Simulation summary

Calculations on tetragonal (P42/nmc) Hf0.5Zr0.5O2 with Sr on 3.12% of the cation sites and compensating vacancies on 1.56% of the O sites (clamped to the polar phase's (111) plane at +3% biaxial strain, in its own lowest orientation, one quasi-random Zr16Hf15SrO63 cell) with r2SCAN meta-GGA (remark: the same calculation in r2SCAN+rVV10 missed its lab check; the tetragonal cell is distorted, and is tetragonal only on average) yield a mean static permittivity (at fixed strain) of 26.2, a static permittivity normal to the film (at fixed strain, with its fourfold axis at about 55° to the film's normal) of 26.5, a lowest principal static permittivity (at fixed strain) of 18.5, a middle principal static permittivity (at fixed strain) of 28.0 and a highest principal static permittivity (at fixed strain) of 32.1.